Computed values

r²SCAN run on (100)-oriented AgCu₄Zr surface (F4̄3m), Ag termination above 2 Cu and, on the other side, 2 Cu termination above Zr finished: γ_avg = 1.78 J/m^2, average tensile surface stress (τ11 + τ22)/2 = 1.8 N/m
r²SCAN run on (100)-oriented IrYSi surface (Pnma), 2 Y termination above Ir and, on the other side, Ir termination above Si finished: γ_avg = 1.88 J/m^2, average tensile surface stress (τ11 + τ22)/2 = 2.4 N/m
r²SCAN run on (001)-oriented Ga₆AuCa surface (P4/mmm), Ca termination above Ga and, on the other side, Ga termination above 2 Ga finished: γ_avg = 0.98 J/m^2, average tensile surface stress (τ11 + τ22)/2 = 1.0 N/m
r²SCAN run on Sr3CuFe2O8 (Pmmm), (010) surface, ending in CuFe2O5 over Sr3O3 and, on the other side, ending in Sr3O3 over CuFe2O5 finished: γ_avg = 1.13 J/m^2, average tensile surface stress (τ11 + τ22)/2 = 2.5 N/m
r2SCAN+rVV10 run on (001)-oriented CdHgMg₂Se₄ surface (I4̄2m), Cd (out of HgCd) termination above 2 Se and, on the other side, Hg (out of HgCd) termination above 2 Se finished: γ_avg = 0.46 J/m^2, average tensile surface stress (τ11 + τ22)/2 = 0.0 N/m
r2SCAN+rVV10 run on Ba3Se4I2 (C2/c), (11-1) surface, ending in I over Se and, on the other side, ending in I over Ba finished: γ_avg = 0.38 J/m^2, average tensile surface stress (τ11 + τ22)/2 = 0.4 N/m
r²SCAN run on (111)-oriented Cu₄MgY surface (F4̄3m), 3 Cu termination above Mg and, on the other side, Y termination above Cu finished: γ_avg = 1.46 J/m^2, average tensile surface stress (τ11 + τ22)/2 = 1.0 N/m
r²SCAN run on (001)-oriented ZnGeAsP surface (Cc), a half-occupied layer of AsP termination above ZnGe finished: γ_avg = 0.91 J/m^2, bulk CBM minus lowest unoccupied surface-state energy = 0.52 eV, average tensile surface stress (τ11 + τ22)/2 = 1.1 N/m
r²SCAN run on (112̄0)-oriented Zn₂PtMg₃Y₃ surface (P6̄2m), a half-occupied layer of Mg termination above 2 Mg and, on the other side, a half-occupied layer of Mg termination above 2 Y finished: γ_avg = 1.15 J/m^2, average tensile surface stress (τ11 + τ22)/2 = 1.0 N/m
r²SCAN run on (101̄1)-oriented Ga₂Pd₂ScBa surface (P3̄m1), Sc termination above Pd and, on the other side, Pd termination above BaGa₂ finished: γ_avg = 1.02 J/m^2, average tensile surface stress (τ11 + τ22)/2 = 0.0 N/m
r²SCAN run on NbN (I41md), (103) surface, ending in Nb over NbN and, on the other side, ending in N over NbN finished: γ_avg = 2.95 J/m^2, average tensile surface stress (τ11 + τ22)/2 = 4.4 N/m
r²SCAN run on (112̄0)-oriented GaNiHf surface (P6̄2m), 2 Ga termination above 3 Ni and, on the other side, Ga termination above 2 Hf finished: γ_avg = 2.22 J/m^2, average tensile surface stress (τ11 + τ22)/2 = 2.2 N/m